DFT results

HSE predicts that ErCu3FeTi3O12 (R-3) (temperature: 300) (remark: without scattering by spins) has a lattice thermal conductivity in its best direction at 300 K by the Boltzmann equation in HSE06 of 2.37 W/(m K), a mean lattice thermal conductivity with one isotope of each element at 300 K by the Boltzmann equation in HSE06 of 2.32 W/(m K), a lattice thermal conductivity along a at 300 K by the Boltzmann equation in HSE06 of 2.37 W/(m K), a lattice thermal conductivity along b at 300 K by the Boltzmann equation in HSE06 of 2.37 W/(m K) and a lattice thermal conductivity along c at 300 K by the Boltzmann equation in HSE06 of 2.21 W/(m K). r²SCAN predicts that tetragonal RhCoFe₂ (P4/mmm, No. 123) has a largest atomic moment of 3.40 μB, a magnetisation of 2.16 T, a size of the spin polarisation at Fermi level of 56 % and a lead of parallel spins over the best other order of 45 meV per magnetic atom. harmonic phonons (r2SCAN, with PBEsol+U's Born charges) predicts that orthorhombic MnCaSiS₄ (I222, No. 23) has a lowest optical phonon at Γ (negative if imaginary) by r2SCAN of 76 cm⁻¹, a highest phonon at Γ without the LO shift by r2SCAN of 523 cm⁻¹, a lowest phonon among the waves that double the cell (negative if imaginary) by r2SCAN of -28 cm⁻¹, a most imaginary phonon (negative, or 0 if there is none) by r2SCAN of -28 cm⁻¹ and a top of the phonon spectrum by r2SCAN of 550 cm⁻¹. r²SCAN predicts that orthorhombic BeSiB₂O₆ (Fdd2, No. 43) has a bulk modulus of 162 GPa. r²SCAN gives monoclinic Ta₄TiB₁₀ (C2/m, No. 12) a volume of 9 Å³ per atom. r²SCAN predicts that AlHf₂C MAX phase has a shear modulus of 114 GPa and a Young's modulus of 272 GPa. r²SCAN predicts that rhombohedral Ti₃ZrC₄ (R3̄m, No. 166) has an energy of formation of -0.9 eV per atom. the Boltzmann equation for a metal (r2SCAN, scaled by Ziman's formula, with PBEsol's spin-orbit correction) predicts that ScHf2B2N2 (R-3m) (spin-orbit: if heavy) has a phonon-limited resistivity at 77 K by Ziman's formula in r2SCAN, with any correction for spin-orbit coupling of 0.86 μΩ cm. HSE predicts that tetragonal HgLi₂SiSe₄ (I4̄2m, No. 121) has a theoretical least direct gap of 2.33 eV. r²SCAN predicts that Be4SiO6 (C222) has a volume of 8 Å³ per atom. AMSET without the carriers' screening of phonons (r2SCAN's bands fitted to HSE06's, with spin-orbit coupling) predicts that BiCd2SbI4 (R3m) (temperature: 600, bands: hse06, carriers: electrons, doping: 19) has a mobility of electrons at 600 K by AMSET of 13 cm²/(V s), a mobility of electrons at 600 K by AMSET along the second-best axis of 18 cm²/(V s), a share of polar phonons in the pure crystal's scattering of electrons at 600 K of 86 %, a rate at which polar phonons scatter electrons in the pure crystal at 600 K of 189.3 per ps, a mobility with 10¹⁹ electrons per cm³ at 600 K by AMSET of 11 cm²/(V s) and a conductivity with 10¹⁹ electrons per cm³ at 600 K by AMSET of 18 S/cm. r2SCAN+rVV10 gives YHf3S6 (C2/m) a bulk modulus of 75 GPa. r2SCAN0 predicts that cubic perovskite SrSiO₃ has a theoretical band gap of 6.4 eV. HSE gives CaTi(BO3)2 (R-3) a volume of 10 Å³ per atom. r²SCAN gives a (112̄0) slab of hexagonal NiSrH₃ (P6₃/mmc, No. 194) (spin-unpolarized) a work function of 2.6 eV. HSE gives Cu3Ag3Sn4Si6P12 (R3m) a net moment of 0.0 μB per atom. r²SCAN predicts that cubic AlCoV₆ (Pm3̄, No. 200) (spin-orbit: if heavy) has a logarithmic mean energy of the phonons that couple in r2SCAN, with any correction for spin-orbit coupling of 23.2 meV, a London penetration depth without defects in r2SCAN, with any correction for spin-orbit coupling of 93 nm, a coherence length without defects of 9 nm, a spread of the superconducting gap over the Fermi surface in r2SCAN, with any correction for spin-orbit coupling of 25 % and a product of λ and the phonons' mean square energy in r2SCAN, with any correction for spin-orbit coupling of 599 meV². AMSET without the carriers' screening of phonons (r2SCAN's bands fitted to HSE06's, with spin-orbit coupling) predicts that orthorhombic BiAlNaSb₃ (Pnma, No. 62) (temperature: 600, bands: hse06, carriers: holes, doping: 19) has a mobility of holes at 600 K by AMSET of 58 cm²/(V s), a mobility of holes at 600 K by AMSET along the second-best axis of 67 cm²/(V s), a share of polar phonons in the pure crystal's scattering of holes at 600 K of 84 %, a rate at which polar phonons scatter holes in the pure crystal at 600 K of 60.4 per ps, a mobility with 10¹⁹ holes per cm³ at 600 K by AMSET of 48 cm²/(V s) and a conductivity with 10¹⁹ holes per cm³ at 600 K by AMSET of 91 S/cm. HSE predicts that orthorhombic GaAcN₂ (P2₁2₁2₁, No. 19) has a theoretical band gap of 3.1 eV. isotropic Eliashberg theory in r2SCAN gives trigonal Mg₄B₇F (P3̄m1, No. 164) a superconducting temperature by isotropic Eliashberg theory of 14.7 K. r²SCAN predicts that tetragonal TcNb₃Si₈ (P4/mmm, No. 123) (spin-orbit: if heavy) has a resistivity at 300 K of a square wire 8 nm wide in r2SCAN, with any correction for spin-orbit coupling of 26.2 μΩ cm. r²SCAN gives a (011̄4) slab of trigonal Ga₂OF₄ (P3̄c1, No. 165) a surface energy of 0.8 J/m². Boltzmann equation in r2SCAN, with Be's mass set to 24.3 predicts that orthorhombic Ga₂BeGeN₄ (Pmn2₁, No. 31) (temperature: 300, mass of: Be, mass: 24.3) has a mean lattice thermal conductivity at 300 K by the Boltzmann equation in r2SCAN, with one element's mass changed of 71.07 W/(m K), a lattice thermal conductivity in its best direction at 300 K by the Boltzmann equation in r2SCAN, with one element's mass changed of 76.29 W/(m K), a lattice thermal conductivity in its worst direction at 300 K by the Boltzmann equation in r2SCAN, with one element's mass changed of 64.30 W/(m K), a ratio of the best direction's lattice thermal conductivity to the worst's at 300 K by the Boltzmann equation in r2SCAN, with one element's mass changed of 1.19, a mean lattice thermal conductivity with one isotope of each element at 300 K by the Boltzmann equation in r2SCAN, with one element's mass changed of 74.79 W/(m K) and a mean width of the phonons, as a share of their frequency, at 300 K by the Boltzmann equation in r2SCAN, with one element's mass changed of 0.43 %. HSE gives monoclinic CuLi₃O₂F₂ (C2/m, No. 12) a theoretical least direct gap of 3.02 eV.